{"compound": "CuCrO2", "space_group": "R-3m", "system": "temperature: 300", "method": "r2SCAN+U", "share of the heat-carrying phonons' scattering that is by four-phonon collisions at 300 K by the Boltzmann equation in r2SCAN+U [%]": 16.0, "free path beyond which half of the heat is carried at 300 K by the Boltzmann equation in r2SCAN+U [nm]": 119.8}
{"compound": "Cu2TiO4", "space_group": "No. 141", "system": "temperature: 300", "method": "r2SCAN+U", "share of the heat-carrying phonons' scattering that is by four-phonon collisions at 300 K by the Boltzmann equation in r2SCAN+U [%]": 16.7, "free path beyond which half of the heat is carried at 300 K by the Boltzmann equation in r2SCAN+U [nm]": 48.2, "rise in the lattice thermal conductivity in r2SCAN+U at 300 K with one isotope of each element [%]": 0.9}
{"compound": "Mg3CoO4", "space_group": "R-3m", "system": "temperature: 300", "method": "r2SCAN+U", "share of the heat-carrying phonons' scattering that is by four-phonon collisions at 300 K by the Boltzmann equation in r2SCAN+U [%]": 7.0, "free path beyond which half of the heat is carried at 300 K by the Boltzmann equation in r2SCAN+U [nm]": 24.0, "rise in the lattice thermal conductivity in r2SCAN+U at 300 K with one isotope of each element [%]": 5.1}
{"compound": "CuO", "space_group": "No. 84", "system": "temperature: 300", "method": "r2SCAN+U", "share of the heat-carrying phonons' scattering that is by four-phonon collisions at 300 K by the Boltzmann equation in r2SCAN+U [%]": 4.1, "free path beyond which half of the heat is carried at 300 K by the Boltzmann equation in r2SCAN+U [nm]": 108.1, "rise in the lattice thermal conductivity in r2SCAN+U at 300 K with one isotope of each element [%]": 2.6}
{"compound": "trirutile Ta2VO6", "system": "temperature: 300", "method": "r2SCAN+U", "share of the heat-carrying phonons' scattering that is by four-phonon collisions at 300 K by the Boltzmann equation in r2SCAN+U [%]": 11.5, "free path beyond which half of the heat is carried at 300 K by the Boltzmann equation in r2SCAN+U [nm]": 42.6, "rise in the lattice thermal conductivity in r2SCAN+U at 300 K with one isotope of each element [%]": 0.2}
{"compound": "Zn4MoO5", "space_group": "P42/mmc", "system": "temperature: 300", "method": "r2SCAN+U", "share of the heat-carrying phonons' scattering that is by four-phonon collisions at 300 K by the Boltzmann equation in r2SCAN+U [%]": 11.0, "free path beyond which half of the heat is carried at 300 K by the Boltzmann equation in r2SCAN+U [nm]": 62.0, "rise in the lattice thermal conductivity in r2SCAN+U at 300 K with one isotope of each element [%]": 9.2}
{"compound": "NiPd3O4", "space_group": "No. 53", "system": "temperature: 300", "method": "r2SCAN+U", "share of the heat-carrying phonons' scattering that is by four-phonon collisions at 300 K by the Boltzmann equation in r2SCAN+U [%]": 14.0, "free path beyond which half of the heat is carried at 300 K by the Boltzmann equation in r2SCAN+U [nm]": 127.8, "rise in the lattice thermal conductivity in r2SCAN+U at 300 K with one isotope of each element [%]": 7.8}
{"compound": "NiW2O6", "space_group": "No. 136", "system": "temperature: 300", "method": "r2SCAN+U", "share of the heat-carrying phonons' scattering that is by four-phonon collisions at 300 K by the Boltzmann equation in r2SCAN+U [%]": 4.6, "free path beyond which half of the heat is carried at 300 K by the Boltzmann equation in r2SCAN+U [nm]": 41.9}
{"compound": "NiGeO3", "space_group": "No. 148", "system": "temperature: 300", "method": "r2SCAN+U", "share of the heat-carrying phonons' scattering that is by four-phonon collisions at 300 K by the Boltzmann equation in r2SCAN+U [%]": 2.8, "free path beyond which half of the heat is carried at 300 K by the Boltzmann equation in r2SCAN+U [nm]": 74.2}
{"compound": "YCuO2", "space_group": "No. 194", "method": "r2SCAN+U", "share of the heat-carrying phonons' scattering that is by four-phonon collisions at 300 K by the Boltzmann equation in r2SCAN+U [%]": 10.8}
{"compound": "Ni2TaBO6", "space_group": "No. 62", "system": "temperature: 300", "method": "r2SCAN+U", "share of the heat-carrying phonons' scattering that is by four-phonon collisions at 300 K by the Boltzmann equation in r2SCAN+U [%]": 3.1, "free path beyond which half of the heat is carried at 300 K by the Boltzmann equation in r2SCAN+U [nm]": 82.7}
{"compound": "2H-CuScO2", "space_group": "No. 194", "system": "temperature: 300", "method": "r2SCAN+U", "share of the heat-carrying phonons' scattering that is by four-phonon collisions at 300 K by the Boltzmann equation in r2SCAN+U [%]": 12.0, "free path beyond which half of the heat is carried at 300 K by the Boltzmann equation in r2SCAN+U [nm]": 97.7}
{"compound": "Na2VO3", "space_group": "No. 36", "system": "temperature: 300", "method": "r2SCAN+U", "share of the heat-carrying phonons' scattering that is by four-phonon collisions at 300 K by the Boltzmann equation in r2SCAN+U [%]": 17.4, "free path beyond which half of the heat is carried at 300 K by the Boltzmann equation in r2SCAN+U [nm]": 5.3}
{"compound": "MgNiO2", "space_group": "R-3m", "system": "temperature: 300, grain: 20", "method": "r2SCAN+U", "share of the heat-carrying phonons' scattering that is by four-phonon collisions at 300 K by the Boltzmann equation in r2SCAN+U [%]": 6.0, "free path beyond which half of the heat is carried at 300 K by the Boltzmann equation in r2SCAN+U [nm]": 44.0}
{"compound": "KCoMn2O6", "space_group": "No. 162", "system": "temperature: 300", "method": "r2SCAN+U", "share of the heat-carrying phonons' scattering that is by four-phonon collisions at 300 K by the Boltzmann equation in r2SCAN+U [%]": 10.5, "free path beyond which half of the heat is carried at 300 K by the Boltzmann equation in r2SCAN+U [nm]": 32.6}
{"compound": "Y4Ni3ZrO14", "space_group": "No. 166", "system": "temperature: 300", "method": "r2SCAN+U", "share of the heat-carrying phonons' scattering that is by four-phonon collisions at 300 K by the Boltzmann equation in r2SCAN+U [%]": 17.0, "free path beyond which half of the heat is carried at 300 K by the Boltzmann equation in r2SCAN+U [nm]": 24.6}
{"compound": "Mg4NiO5", "space_group": "No. 139", "system": "temperature: 300", "method": "r2SCAN+U", "share of the heat-carrying phonons' scattering that is by four-phonon collisions at 300 K by the Boltzmann equation in r2SCAN+U [%]": 6.0, "free path beyond which half of the heat is carried at 300 K by the Boltzmann equation in r2SCAN+U [nm]": 80.4, "rise in the lattice thermal conductivity in r2SCAN+U at 300 K with one isotope of each element [%]": 6.6}
{"compound": "Li2VO2F", "space_group": "No. 164", "system": "temperature: 300", "method": "r2SCAN+U", "share of the heat-carrying phonons' scattering that is by four-phonon collisions at 300 K by the Boltzmann equation in r2SCAN+U [%]": 14.9, "free path beyond which half of the heat is carried at 300 K by the Boltzmann equation in r2SCAN+U [nm]": 9.8}
{"compound": "Ba2CuTaO6", "space_group": "No. 225", "system": "temperature: 300", "method": "r2SCAN+U", "share of the heat-carrying phonons' scattering that is by four-phonon collisions at 300 K by the Boltzmann equation in r2SCAN+U [%]": 5.0, "free path beyond which half of the heat is carried at 300 K by the Boltzmann equation in r2SCAN+U [nm]": 35.1}
{"compound": "Cu3WO6", "space_group": "Pa-3", "system": "temperature: 300", "method": "r2SCAN+U", "share of the heat-carrying phonons' scattering that is by four-phonon collisions at 300 K by the Boltzmann equation in r2SCAN+U [%]": 14.6, "free path beyond which half of the heat is carried at 300 K by the Boltzmann equation in r2SCAN+U [nm]": 42.0}
{"compound": "Cs5NiO2(O2)2", "space_group": "No. 1", "system": "temperature: 300", "method": "r2SCAN+U", "share of the heat-carrying phonons' scattering that is by four-phonon collisions at 300 K by the Boltzmann equation in r2SCAN+U [%]": 12.3, "free path beyond which half of the heat is carried at 300 K by the Boltzmann equation in r2SCAN+U [nm]": 5.3}
{"compound": "LiCo4GaO8", "space_group": "No. 186", "method": "r2SCAN+U", "share of the heat-carrying phonons' scattering that is by four-phonon collisions at 300 K by the Boltzmann equation in r2SCAN+U [%]": 1.7}
{"compound": "magnesiochromite (MgCr2O4)", "system": "temperature: 300", "method": "r2SCAN+U", "share of the heat-carrying phonons' scattering that is by four-phonon collisions at 300 K by the Boltzmann equation in r2SCAN+U [%]": 3.6, "free path beyond which half of the heat is carried at 300 K by the Boltzmann equation in r2SCAN+U [nm]": 251.1}
{"compound": "Cs3NiO3", "space_group": "No. 14", "system": "temperature: 300", "method": "r2SCAN+U", "share of the heat-carrying phonons' scattering that is by four-phonon collisions at 300 K by the Boltzmann equation in r2SCAN+U [%]": 16.0, "free path beyond which half of the heat is carried at 300 K by the Boltzmann equation in r2SCAN+U [nm]": 3.8}